- GaAs (No. 216), ordered substitutional alloy with Al occupying 1/8 of the Ga sites, neutral Ga7AlAs8 cell of symmetry F-43m, in tension along [111], other stresses relaxed: r2SCAN separation of the gallium–arsenic neighbours most extended by the load at 0% applied tensile strain 2.457 angstrom, separation of the gallium–arsenic neighbours most extended by the load at 1% applied tensile strain 2.472 angstrom, separation of the gallium–arsenic neighbours most extended by the load at 2.5% applied tensile strain 2.497 angstrom, separation of the gallium–arsenic neighbours most extended by the load at 5% applied tensile strain 2.543 angstrom, separation of the gallium–arsenic neighbours most extended by the load at 7.5% applied tensile strain 2.595 angstrom, separation of the gallium–arsenic neighbours most extended by the load at 10% applied tensile strain 2.658 angstrom